Crystal  Symmetry  Method  Result
BiVS2  P-1  DFT-r2SCAN  mean Bader basin volume (Bi) 30.3 Å³; mean Bader basin volume (V) 9.5 Å³; mean Bader basin volume (S) 23.7 Å³
Ru3Ta  R-3m, no. 166  DFT-r2SCAN  mean Bader basin volume (Ta) 12.3 Å³; mean Bader basin volume (Ru) 15.3 Å³
PtRh6V2  C2/m, no. 12  DFT-r2SCAN  mean Bader basin volume (V) 9.2 Å³; mean Bader basin volume (Rh) 14.7 Å³; mean Bader basin volume (Pt) 16.8 Å³
Na4Si23  Pm-3n, no. 223  DFT-r2SCAN  mean Bader basin volume (Na) 10.8 Å³; mean Bader basin volume (Si) 21.2 Å³
Al3Ir2Sr  Cmcm, no. 63  DFT-r2SCAN  mean Bader basin volume (Sr) 19.5 Å³; mean Bader basin volume (Ir) 33.0 Å³; mean Bader basin volume (Al) 9.4 Å³
monazite-type PuPO4  -  r2SCAN+U  mean Bader basin volume (Pu) 17.3 Å³; mean Bader basin volume (P) 2.7 Å³; mean Bader basin volume (O) 13.5 Å³
Y(NH3)5(BH4)3  P63  r2SCAN+rVV10  mean Bader basin volume (N) 16.0 Å³; mean Bader basin volume (H) 7.0 Å³; mean Bader basin volume (Y) 13.7 Å³; mean Bader basin volume (B) 3.7 Å³
Ti5O2  C2/c, no. 15  DFT-r2SCAN  mean Bader basin volume (Ti) 14.3 Å³; mean Bader basin volume (O) 9.5 Å³